Calculated properties

| Compound | Space group | System | Method | Remark | Result | lab value |
|---|---|---|---|---|---|---|
| Au6CTe | P-6m2, no. 187 | - | GGA-PBE | - | DOS near EF (about ±0.2 eV) 0.396 states/eV per atom | - |
| Ni5Au7AgSn3 | Amm2, no. 38 | - | GGA-PBE | - | DOS near EF (about ±0.4 eV) 0.638 states/eV per atom | - |
| h-BN | P63/mmc | +3% uniaxial strain along [1-100], other dimensions held | GW (G₀W₀@PBE) | - | theoretical electronic band gap 4.87 eV | unstrained BN (hexagonal, P63/mmc): band gap 6.5 eV (approximate value) |
| InIr | Pm-3m | - | GGA-PBEsol | doubtful: the cell is unstable against strain in DFT | elastic stiffness constant C11 167.7 GPa; elastic stiffness constant C12 217.3 GPa; elastic stiffness constant C44 93.01 GPa | - |